DFT results

## rhombohedral BaSrPdAl [R3m, No. 160], In at the Al position, 1 out of 7
r2SCAN+rVV10 results
density of states within about 0.4 eV of the Fermi level: 0.860 states/eV per atom

## SrZn4Si3 [P4/mmm], Ba substituting for Sr, 1 in 4
HISS results
density of states within about 0.4 eV of the Fermi level: 0.165 states/eV per atom

## rhombohedral Co$_3$Cu$_4$ [R$\bar{3}$m, No. 166], Ni at the Cu position (next to 6 Co and 6 Cu), 25% Ni doping
GGA-PBEsol results
density of states within about 0.4 eV of the Fermi level: 0.950 states/eV per atom
spin polarisation near the Fermi level: -61.19 %
net spin moment of the cell: 5.375 μB
largest spin moment on one atom: 1.638 μB

## TiCr2 [Fd-3m], Ag substituting for Ti, 25% Ag
r²SCAN results
density of states within about 0.4 eV of the Fermi level: 0.968 states/eV per atom

## EuCuOSe [P4/nmm], Ce substituting for Eu, 1 in 8
GGA-PBEsol results
density of states within about 0.4 eV of the Fermi level: 1.495 states/eV per atom
spin polarisation near the Fermi level: 88.07 %
net spin moment of the cell: 43.53 μB
largest spin moment on one atom: 6.149 μB

## tetragonal Hf$_2$GeAs$_3$ [P$\bar{4}$m2, No. 115]
GGA-PBEsol results
density of states within about 0.4 eV of the Fermi level: 0.303 states/eV per atom

## hexagonal Hf$_4$SiN$_3$ [P6$_3$/mmc, No. 194]
r2SCAN-L results
remark: doubtful: the k-mesh, or the interpolation on it, may be too coarse
density of states within about 0.4 eV of the Fermi level: 0.369 states/eV per atom

## cubic ZrRu$_3$C [Pm$\bar{3}$m, No. 221], Mo at the Zr position, 1 out of 8
r2SCAN-L results
density of states within about 0.4 eV of the Fermi level: 0.400 states/eV per atom